DFT results

crystal, symmetry, system, method, remark, result
3C-SiC, -, "chromium at the silicon position, 1×10^20 uncharged defects per cm³, each with 2 unpaired electrons", PBEsol (partly with r2SCAN force constants) + T-matrix and Boltzmann transport, "the same calculation in r2SCAN missed its lab check; leaves out scattering by the defect's spin or reorientation; from a small supercell, whose images affect the defect strongly", mean phonon-defect scattering rate (2 THz) 0.14 ns⁻¹; mean phonon-defect scattering rate (3 THz) 0.90 ns⁻¹; mean phonon-defect scattering rate (4 THz) 4.3 ns⁻¹; mean phonon-defect scattering rate (6 THz) 160 ns⁻¹; mean phonon-defect scattering rate (8 THz) 100 ns⁻¹; mean phonon-defect scattering rate (12 THz) 64 ns⁻¹
zincblende GeSi, -, "zinc interstitial, ordered cell, neutral defect density 1e20 cm⁻³", HSE06 (partly with r2SCAN force constants) + T-matrix and Boltzmann transport, "the same calculation in r2SCAN missed its lab check; from a small supercell, whose images affect the defect strongly; the real, disordered material conducts heat much less well", mean phonon-defect scattering rate (0.5 THz) 0.018 ns⁻¹; mean phonon-defect scattering rate (1 THz) 0.38 ns⁻¹; mean phonon-defect scattering rate (1.5 THz) 3.6 ns⁻¹; mean phonon-defect scattering rate (2 THz) 55 ns⁻¹; mean phonon-defect scattering rate (3 THz) 75 ns⁻¹; mean phonon-defect scattering rate (4 THz) 59 ns⁻¹
zincblende InP, -, "tin at the phosphorus position, q = -1, defect density 1×10²⁰ cm⁻³, without phonon-carrier scattering", r2SCAN + T-matrix and Boltzmann transport, this method missed its lab check on dopants that give free carriers; the defect's scattering is probably a little low, mean phonon-defect scattering rate (0.5 THz) 0.058 ns⁻¹; mean phonon-defect scattering rate (1 THz) 2.2 ns⁻¹; mean phonon-defect scattering rate (1.5 THz) 100 ns⁻¹; mean phonon-defect scattering rate (2 THz) 66 ns⁻¹; mean phonon-defect scattering rate (3 THz) 45 ns⁻¹
corundum-type Ga2O3, -, "indium at the gallium position, N_defect = 1E+20 cm-3, zero defect charge", PBEsol (partly with r2SCAN force constants) + T-matrix and Boltzmann transport, the same calculation in r2SCAN missed its lab check, mean phonon-defect scattering rate (1.5 THz) 0.31 ns⁻¹; mean phonon-defect scattering rate (2 THz) 1.2 ns⁻¹; mean phonon-defect scattering rate (3 THz) 18 ns⁻¹; mean phonon-defect scattering rate (4 THz) 43 ns⁻¹; mean phonon-defect scattering rate (6 THz) 24 ns⁻¹; mean phonon-defect scattering rate (8 THz) 49 ns⁻¹
C, "Fd-3m, cubic", "substitutional bromine, q = +1, defect density 1×10²⁰ cm⁻³, without phonon-carrier scattering", HSE06 (partly with r2SCAN force constants) + T-matrix and Boltzmann transport, "the same calculation in r2SCAN missed its lab check on dopants that give free carriers; from a small supercell, whose images affect the defect strongly; the force constants are rough", mean phonon-defect scattering rate (4 THz) 4.7 ns⁻¹; mean phonon-defect scattering rate (6 THz) 78 ns⁻¹; mean phonon-defect scattering rate (8 THz) 860 ns⁻¹; mean phonon-defect scattering rate (12 THz) 170 ns⁻¹; mean phonon-defect scattering rate (16 THz) 160 ns⁻¹; mean phonon-defect scattering rate (24 THz) 140 ns⁻¹
sapphire (Al2O3), -, "nickel at the aluminum position, q = -1, S = 2/2, without phonon–carrier scattering, n_def = 1×10²⁰ cm⁻³", HSE06 (partly with r2SCAN force constants) + T-matrix and Boltzmann transport, the same calculation in r2SCAN missed its lab check on dopants that give free carriers; the defect's scattering is probably a little low; leaves out scattering by the defect's spin or reorientation, mean phonon-defect scattering rate (2 THz) 0.20 ns⁻¹; mean phonon-defect scattering rate (3 THz) 1.3 ns⁻¹; mean phonon-defect scattering rate (4 THz) 6.0 ns⁻¹; mean phonon-defect scattering rate (6 THz) 97 ns⁻¹; mean phonon-defect scattering rate (8 THz) 98 ns⁻¹; mean phonon-defect scattering rate (12 THz) 93 ns⁻¹
ZnInGaO4, "R3m, rhombohedral", "phosphorus at the gallium position, ordered approximant, net defect charge +2 e, 1×10²⁶ defects/m³, e-ph scattering omitted", HSE06 (partly with r2SCAN force constants) + T-matrix and Boltzmann transport, "the same calculation in r2SCAN missed its lab check on dopants that give free carriers; the defect's scattering is probably a little low; the real, disordered material conducts heat much less well", mean phonon-defect scattering rate (0.5 THz) 0.023 ns⁻¹; mean phonon-defect scattering rate (1 THz) 0.29 ns⁻¹; mean phonon-defect scattering rate (1.5 THz) 1.3 ns⁻¹; mean phonon-defect scattering rate (2 THz) 4.0 ns⁻¹; mean phonon-defect scattering rate (3 THz) 42 ns⁻¹; mean phonon-defect scattering rate (4 THz) 53 ns⁻¹
wurtzite ZnO, -, "lithium at the zinc position, q = -1, defect density 1×10²⁰ cm⁻³, without phonon-carrier scattering", r2SCAN + T-matrix and Boltzmann transport, this method missed its lab check on dopants that give free carriers; the defect's scattering is probably a little low, mean phonon-defect scattering rate (1.5 THz) 1.1 ns⁻¹; mean phonon-defect scattering rate (2 THz) 3.3 ns⁻¹; mean phonon-defect scattering rate (3 THz) 27 ns⁻¹; mean phonon-defect scattering rate (4 THz) 44 ns⁻¹
α-BeO, -, "lithium interstitial, q = +1, defect density 1×10²⁰ cm⁻³, without phonon-carrier scattering", r2SCAN + T-matrix and Boltzmann transport, this method missed its lab check on dopants that give free carriers; the defect's scattering is probably a little low, mean phonon-defect scattering rate (3 THz) 0.11 ns⁻¹; mean phonon-defect scattering rate (4 THz) 0.38 ns⁻¹; mean phonon-defect scattering rate (6 THz) 2.1 ns⁻¹; mean phonon-defect scattering rate (8 THz) 7.6 ns⁻¹; mean phonon-defect scattering rate (12 THz) 74 ns⁻¹; mean phonon-defect scattering rate (16 THz) 100 ns⁻¹
diamond-cubic Ge, -, "substitutional tin, N_defect = 1E+20 cm-3, zero defect charge", HSE06 (partly with r2SCAN force constants) + T-matrix and Boltzmann transport, the same calculation in r2SCAN missed its lab check, mean phonon-defect scattering rate (0.5 THz) 0.0063 ns⁻¹; mean phonon-defect scattering rate (1 THz) 0.14 ns⁻¹; mean phonon-defect scattering rate (1.5 THz) 1.7 ns⁻¹; mean phonon-defect scattering rate (2 THz) 37 ns⁻¹; mean phonon-defect scattering rate (3 THz) 21 ns⁻¹; mean phonon-defect scattering rate (4 THz) 5.9 ns⁻¹
MgO, Fm-3m, "P on Mg's site, charge +3, no free-carrier scattering, 1e20 defects/cm³", HSE06 (partly with r2SCAN force constants) + T-matrix and Boltzmann transport, the same calculation in r2SCAN missed its lab check on dopants that give free carriers; the defect's scattering is probably a little low, mean phonon-defect scattering rate (2 THz) 0.95 ns⁻¹; mean phonon-defect scattering rate (3 THz) 4.1 ns⁻¹; mean phonon-defect scattering rate (4 THz) 13 ns⁻¹; mean phonon-defect scattering rate (6 THz) 140 ns⁻¹; mean phonon-defect scattering rate (8 THz) 130 ns⁻¹; mean phonon-defect scattering rate (12 THz) 200 ns⁻¹